DFT results

With r²SCAN, we obtain for the neutral O vacancy in tetragonal bismuth oxytelluride (space group I4/mmm) a change in net magnetic moment per vacancy of 0.00 μ_B.
Calculations on monoclinic MgTeO4 (space group P2/c) with r²SCAN yield a formation energy from the elements of -1.8 eV atom⁻¹.
Calculations on interstitial F in tetragonal CdSb2 (space group I4_122) with a hydrogen-like model (on r2SCAN+rVV10's band mass) (remark: a hydrogen-like estimate) yield a donor ionisation energy E_C − E_D calculated with HSE06 of 0.00 eV and a distance of the deepest charge transition level from the closer band edge, calculated with HSE06 of 0.00 eV.
Calculations on CuMgInTe3 (space group I-42d) with r2SCAN+rVV10 yield a D_calc of 5.23 g/cc, an energy relative to the most stable decomposition products of 17 meV per atom and an E_coh of 3.23 eV atom⁻¹.
With r2SCAN+rVV10, we obtain for LaAu3Si2 (space group C2/m) a B_0 of 108 GPa.
With r²SCAN, we obtain for rhombohedral double perovskite Ba2BiSbO6 (remark: without LO-TO splitting) an ω_max(Γ) of 685 1/cm.
With r2SCAN+rVV10, we obtain for rhombohedral CdGaSbTe (space group R3m) a G of 23 GPa and a Young's modulus (Y) of 59 GPa.
Calculations on the neutral N vacancy in cubic NaZr3N4 (space group Pm-3m) (nitrogen chemical potential at its upper limit) with r²SCAN yield a formation energy E_f of 2.2 eV.